{"compound": "one Zn atom adsorbed on bare β-Mo2N-type tetragonal W2N(001)", "method": "rev-vdW-DF2", "remark": "the surface is metastable, as it has a lower form", "closest W separation at the diffusion saddle point (lowest-barrier hop) [Å]": 2.63, "height h at the TS of the most favorable hop, above the top atom of the clean surface [Å]": 2.36, "q_Bader at the saddle point of the easiest hop [e]": 0.04, "adatom local spin magnetic moment, magnitude, by Hirshfeld analysis at the saddle of the minimum-barrier hop [Bohr magnetons]": 0.00}
{"compound": "Ta/W(211) (single adatom)", "method": "GGA-PBEsol", "closest W separation at the diffusion saddle point (lowest-barrier hop) [Å]": 2.46, "height h at the TS of the most favorable hop, above the top atom of the clean surface [Å]": 1.16, "q_Bader at the saddle point of the easiest hop [e]": 0.29, "adatom local spin magnetic moment, magnitude, by Hirshfeld analysis at the saddle of the minimum-barrier hop [Bohr magnetons]": 0.00}